Calculated properties

At the r2SCAN+rVV10 level, TaMoCo4 (F-43m, cubic) (remark: doubtful: a missing or small moment may come from starting with too little spin, or none) shows an E_f of 0.07 eV atom⁻¹.
According to evGW@r2SCAN, AgAlO2 (Pna21) (+4.5% uniaxial strain along [001]) has a calculated min. direct gap of 3.282 eV.
According to LDA, Rb3Ag2AuCl6 (C2/m, monoclinic) (remark: doubtful) has a directional harmonic mean hole mass ⟨1/mh*⟩⁻¹ of 2.948 m0.
At the MACE-MPA-0 (machine-learned potential) level, Ga4PN2Sb (P-4m2, tetragonal) shows an elastic stiffness coefficient c44 of 25.55 GPa, a Poisson's ratio (Hill) of 0.352, a vL (polycrystal) of 4.258 km s⁻¹, an isotropic aggregate VS of 2.037 km s⁻¹ and a θD from the mean sound velocity of 262.2 K.
At the r²SCAN level, NaAgTiF6 (P312, trigonal) shows a ρ_calc of 3.710 g/cm³, a ⟨dNN⟩ of 1.997 angstrom, an a of 5.689 angstrom and a mean bond length between the Na site and its 6 nearest neighbours of 2.385 angstrom.
According to r²SCAN, CsRb3K2As2 (P3m1, trigonal) has an average volume per atom of 41.7 A^3/atom.
According to MACE-MPA-0 (machine-learned potential), HfFeIrAl (F-43m, cubic) (remark: without LO-TO splitting) has a top zone-centre optical mode of 274 1/cm.
At the MS-PBEl level, Rb2ZnF6 (Fm-3m, cubic) (remark: doubtful: a missing or small moment may come from starting with too little spin, or none) shows a calculated band gap of 0.00 eV.
At the r²SCAN level, SrMg2Au (Cmcm, orthorhombic) shows an E_f of -0.50 eV atom⁻¹.
According to rev-vdW-DF2, Ca2MgSbAs (Cmc2_1, orthorhombic) (remark: doubtful: it includes the strain energy of another functional's geometry) has an E_f of -1.00 eV atom⁻¹.
According to rev-vdW-DF2, Ba2SrS3 (P-3m1, trigonal) has a θD from the mean sound velocity of 281.2 K.
At the WC level, BaZrAs2 (P6_3/mmc, hexagonal) shows a calculated band gap of 0.00 eV.